r2SCAN predicts that the P21/c monoclinic phase of HfO₂ with Al dopants on 6.25% of cation sites and Ta co-dopants on 6.25% (epitaxially strained to the (001) plane of the polar phase at +2% biaxial strain, in its own lowest-energy orientation, single Hf₂₈Al₂Ta₂O₆₄ SQS) (remark: not checked against measurements) has a shortest edge of the pseudocubic cell of 5.086 Å, a middle edge of the pseudocubic cell of 5.091 Å and a longest edge of the pseudocubic cell of 5.362 Å. r2SCAN on r2SCAN+rVV10 geometries gives a surface Mo atom (bonded to 2 O and 10 Mo, and to C of the adsorbate; 1.0 Å below the adsorbate-free surface's top heavy atom) beside intact adsorbed tricarbonyl(1,3-cyclohexadiene)ruthenium on Mo(110)-(2×1) with 0.5 ML of O in threefold hollow sites (coverage 0.89 × 10¹⁴ cm⁻²) (remark: at best metastable, as a reacted form is lower) a Bader charge of Mo (ground state) of 0.73 e and a Bader charge of Mo (with the core hole, counting its charge) of 0.27 e. optB88-vdW//rev-vdW-DF2 gives CH₃CCH₂N(CH₃)CH₃/NiSi(111) with mixed Ni/Si termination (remark: the same calculation in rev-vdW-DF2 missed its lab check) a formation energy (against CH4(g), NH3(g) and H2(g)) of 2.93 eV. HSE06 on r2SCAN geometries predicts that an In atom (bonded to 6 O at 2.08 to 2.60 Å) in amorphous In-Ga-Zn oxide (In:Ga:Zn = 2:1:1) (defect-free, quenched sample 2) (remark: such values missed their lab check, which had only other elements; a learned potential made the glass) has a quadrupole coupling C_Q of ¹¹⁵In of 109 MHz. RPBE predicts that N solute at the CSL-matched Cu(111)‖Ru(0001) interface (one solute atom per 0.72 nm², with Ru strained -2.7% and -2.7% to fit a 13:12 surface-cell match at 16.1° rotation) (remark: the same calculation in r2SCAN missed its lab check; an idealized interface, with no sites tried inside the Ru; the conductor would break within itself first) has a Rice-Wang change in the work of separation per solute atom (negative if embrittling) (solute on the Cu fracture surface) of 1.06 eV. DD-PBE0 on HSE06 geometries predicts that a missing oxygen atom in sinoite (disilicon dinitride oxide) (charge +1, spin 1/2, about Cs symmetry, nucleus: Si with 1 O at 1.62 Å and 3 N at 1.71 to 1.75 Å, 3.0 Å from the atom with the most spin, mean of 2 alike) (remark: this charge is never the stable one) has a net spin on the atom (in its Voronoi cell) of 0.004 electrons. rev-vdW-DF2//r2SCAN+rVV10 gives the reaction O-H* + MoO2Cl2 → O-MoO2Cl* + HCl at a full inhibitor layer of aniline (bound by aniline + OH* → C6H6N* + H2O; 2.3 per nm²), less one molecule per cell, on hydroxylated monoclinic ZrO2(-111), with 4.5 bridging OH per nm² (1.33 nm² cell) (remark: not checked against measurements) a reaction energy (from the separated reactants to the separated products) of -0.67 eV. transition-state theory on rev-vdW-DF2//r2SCAN+rVV10 predicts that the reaction [C5H7O2]* + Ru(C6H6)(chd) → [C5H7O2]Ru(C6H6)* + chd (Ru(C6H6)(chd) = (benzene)(1,3-cyclohexadiene)ruthenium) at a full inhibitor layer of acetylacetone (enol) (bound by Hacac → C5H7O2* + ½ H2; 3.4 per nm²), less one molecule per cell, on pristine (100) surface of TiN (1.78 nm² supercell, gas pressure 10 Pa) (remark: not checked against measurements; a higher saddle may lie on the way; a spectator ligand has slipped on or left its metal; from a constrained structure, not a true saddle; its electronic state is in doubt; the separated products may be too high; with estimated vibrations) has a log10 of the net rate per site in s⁻¹, ignoring competing reactions (150 °C) of -33.7, a log10 of the net rate per site in s⁻¹, ignoring competing reactions (250 °C) of -27.4 and a log10 of the net rate per site in s⁻¹, ignoring competing reactions (350 °C) of -23.2. rev-vdW-DF2 predicts that an interstitial O atom in the subsurface layers of the Al/Ir-terminated IrAl(110) slab (weakest-bound O at 5.9 atoms/nm² (3/cell), most stable subsurface site at depth ≤ 2.15 Å, others still adsorbed) (remark: this method missed its lab check on pure metals; metastable, as a structure with another adatom moved lies lower) has an energy relative to O on the surface of 2.55 eV. r2SCAN+rVV10 predicts that antipolar orthorhombic (Pbca) HfO2 with Ti on 6.25% of the cation sites (stress-free, one quasi-random Hf30Ti2O64 cell) has a volume per cation site of 32.56 Å³. ωB97M-V/SMD//B3LYP-D4 with 12 explicit outer waters predicts that [Zr(C₃H₄O₃)(OH)₂(H₂O)₃](aq) (pentagonal bipyramidal, singlet, ligand bound by 1 alcohol O and 1 carboxyl O; ligand, in any protonation state: L-lactate) has a total intrinsic atomic orbital charge on the outer waters of -0.05 e. TASK on r2SCAN+rVV10 geometries predicts that 2H-WSe2 (P63/mmc) with Re on 4.17% of the W sites (6.7×10²⁰ cm⁻³) (bulk layered crystal, periodic array of neutral dopants, at the undoped r2SCAN+rVV10 lattice, site symmetry mm2, no spin-orbit coupling) (remark: not checked against measurements; another form is close in energy, and other methods may prefer it; other states lie between the host-like edges) has a calculated change in the band gap on doping (between the host-like band edges) of 0.000 eV. ωB97M-V/C-PCM//B3LYP-D4 predicts that the aqueous cleavage of the Hf-O bond of Hf(OH)3-OZr(OH)3 (a cluster model of doped or mixed HfO2) by HF with H3O⁺ (reactants plus 3 explicit H2O, preformed etchant complex conc. 1 M, incoming group attaches to the metal first) (remark: this method missed its lab check; another path, with a much lower barrier, may be taken instead; the metal has fewer neighbors than in many solids, so may react far more easily than its film; the metal may hold too few waters; ωB97M-V's barriers on metals are below measured ones; forms with a further bridge, which can be much lower, were left out) has a Gibbs energy barrier at 25 °C (largest rise from the reactants or any minimum reached first) of 89.4 kJ/mol and a log10 of the Eyring rate per bond in s⁻¹ (25 °C, 1 mol/L of preassociated etchant) of -2.9. ωB97M-V/SMD//B3LYP-D4 gives the fourth intermediate in the aqueous cleavage of the Si-O bond of SiF3-OSi(OH)3 (a cluster model of SiO2) by water (helped by NH3) (3 further explicit waters, etchant at 1 mol/L, associative path; at this point: adduct) a Si-O Wiberg bond order (bond to the leaving group) of 0.32, an intrinsic atomic orbital charge on the central Si of 1.94 e and an intrinsic atomic orbital charge on the leaving O of -0.86 e. RPBE//rev-vdW-DF2 predicts that Ta(HBr)(NH) adsorbed on N-terminated ε-TaN(10-11) (remark: the same calculation in rev-vdW-DF2 missed its lab check) has a formation energy (against Ta(s), HBr(g), NH3(g) and H2(g)) of -0.37 eV. a mean-field microkinetic model on r2SCAN+rVV10//rev-vdW-DF2 (worse than guessing on published processes) gives thermal ALD of Al3Ta on Al-terminated Al3Ta(110) from TaCl5, then Al(CH3)2Cl, then H2 (doses: 10 Pa for 2 s then 100 Pa for 10 s then 100 Pa for 10 s, with 5 s purges) (remark: this model missed its lab check; saturation is unsure, as dense layers rebuild the surface; no growth of Al3Ta, with solid C favoured; that may be false, as this functional puts deposition too far uphill; the amount may depend on the film's assumed reach; the co-reactant alone keeps depositing its own metal) a net Al growth per cycle (300 °C) of 0.23 atoms/nm² and a net Ta growth per cycle (300 °C) of 0.077 atoms/nm².